{"formula": "ordered PdGe0.5Si0.5", "sg": "Pmc21, no. 26", "case": "(111) facet", "xc": "DFT (r2SCAN)", "surface formation energy [J/m^2]": 1.2}
{"formula": "Ca5Al6V4O24", "sg": "I4122, no. 98", "case": "(001) facet", "xc": "DFT (r2SCAN)", "remark": "may be polar", "surface formation energy [J/m^2]": 1.3}
{"formula": "BeNiAl4O8", "sg": "R-3m", "case": "(01-15) surface", "xc": "r2SCAN+U", "surface formation energy [J/m^2]": 1.5}
{"formula": "Bi12Se19", "sg": "R-3m, no. 166", "case": "(0001) facet", "xc": "r2SCAN+rVV10", "surface formation energy [J/m^2]": 0.1}
{"formula": "Sr16Bi8Sc6InRhO48", "sg": "P-1", "case": "(100) surface", "xc": "DFT (r2SCAN)", "remark": "may be polar", "surface formation energy [J/m^2]": 1.2}
{"formula": "La2BN3", "sg": "P21/c", "case": "(101) surface", "xc": "DFT (r2SCAN)", "remark": "perhaps lowered by a distortion", "surface formation energy [J/m^2]": 0.8}
{"formula": "LiCuP2N4", "sg": "I-4, no. 82", "case": "(123) facet", "xc": "DFT (r2SCAN)", "remark": "may be polar", "surface formation energy [J/m^2]": 2.0}
{"formula": "Mo2N3", "sg": "P63/mcm, no. 193", "case": "(11-23) facet", "xc": "DFT (r2SCAN)", "surface formation energy [J/m^2]": 1.8}